Calculated properties

## Be2MgS3 (Cc)
r2SCAN results
strongest infrared line: 493 cm-1
strongest infrared line's intensity: 714 km/mol
total infrared intensity: 3364 km/mol
highest polar longitudinal frequency: 621 cm-1

## BaMnF5 (P212121)
r2SCAN+U and HSE06 results
strongest infrared line: 590 cm-1
strongest infrared line's intensity: 231 km/mol
total infrared intensity: 1770 km/mol
highest polar longitudinal frequency: 659 cm-1

## Ga2MnS3Te (P1)
r2SCAN and HSE06 results
strongest infrared line: 313 cm-1
strongest infrared line's intensity: 584 km/mol
total infrared intensity: 2129 km/mol
highest polar longitudinal frequency: 374 cm-1

## MgTe (magnesium telluride) (F-43m)
r2SCAN+rVV10 and r2SCAN results
strongest infrared line: 242 cm-1
strongest infrared line's intensity: 520 km/mol
total infrared intensity: 520 km/mol
highest polar longitudinal frequency: 292 cm-1
measured: MgTe (phase not stated): zone-centre LO phonon 292 cm⁻¹ (300 K, Raman spectroscopy)

## Ca7N9NbSi2 (P21/m)
r2SCAN results
strongest infrared line: 736 cm-1
strongest infrared line's intensity: 1621 km/mol
total infrared intensity: 21544 km/mol
highest polar longitudinal frequency: 909 cm-1

## BaCuF8Zn2 (P-1)
r2SCAN and HSE06 results
strongest infrared line: 418 cm-1
strongest infrared line's intensity: 452 km/mol
total infrared intensity: 2435 km/mol
highest polar longitudinal frequency: 537 cm-1

## BiCuP2Se6 (R-3)
r2SCAN+rVV10 and r2SCAN results
strongest infrared line: 408 cm-1
strongest infrared line's intensity: 609 km/mol
total infrared intensity: 2129 km/mol
highest polar longitudinal frequency: 455 cm-1

## F6PdSr2 (Cmce)
r2SCAN results
strongest infrared line: 299 cm-1
strongest infrared line's intensity: 375 km/mol
total infrared intensity: 1856 km/mol
highest polar longitudinal frequency: 568 cm-1

## GeSeTe (P1)
r2SCAN+rVV10 and r2SCAN results
strongest infrared line: 196 cm-1
strongest infrared line's intensity: 181 km/mol
total infrared intensity: 475 km/mol
highest polar longitudinal frequency: 291 cm-1

## Ga7BN8 (Cm)
r2SCAN results
strongest infrared line: 615 cm-1
strongest infrared line's intensity: 1986 km/mol
total infrared intensity: 15387 km/mol
highest polar longitudinal frequency: 836 cm-1

## CuDyOSe (P4/nmm)
r2SCAN results
strongest infrared line: 374 cm-1
strongest infrared line's intensity: 1257 km/mol
total infrared intensity: 2363 km/mol
highest polar longitudinal frequency: 574 cm-1

## Ag3NbS2Se2 (Cmm2)
r2SCAN+rVV10 and r2SCAN results
strongest infrared line: 385 cm-1
strongest infrared line's intensity: 191 km/mol
total infrared intensity: 437 km/mol
highest polar longitudinal frequency: 396 cm-1

## SSe3Zr2 (Pmn21)
r2SCAN+rVV10 and r2SCAN results
strongest infrared line: 121 cm-1
strongest infrared line's intensity: 1515 km/mol
total infrared intensity: 3956 km/mol
highest polar longitudinal frequency: 311 cm-1

## TlSb4F13 (I-4)
r2SCAN results
strongest infrared line: 450 cm-1
strongest infrared line's intensity: 1464 km/mol
total infrared intensity: 5416 km/mol
highest polar longitudinal frequency: 584 cm-1

## Ba2S3Zn (Pnma)
r2SCAN+rVV10 and r2SCAN results
strongest infrared line: 163 cm-1
strongest infrared line's intensity: 390 km/mol
total infrared intensity: 2052 km/mol
highest polar longitudinal frequency: 328 cm-1

## K3GeO3(NH2) (P-1)
r2SCAN results
strongest infrared line: 724 cm-1
strongest infrared line's intensity: 476 km/mol
total infrared intensity: 3501 km/mol
highest polar longitudinal frequency: 3365 cm-1